HSE predicts that InSnTeI (Pmn21, orthorhombic) has a calculated Eg^dir of 1.48 eV.
HSE gives Cu3CdSeI3 (P-3m1, trigonal) a calculated Eg^dir of 2.08 eV.